| compound | symmetry | theory | average of the 6 shortest interatomic distances from the Gd site [Å] |
|---|---|---|---|
| Gd2GaAlO6 | Cm | GGA-PBEsol | 2.334 |
| GdSc3O6 | Cm | GGA-PBE | 2.306 |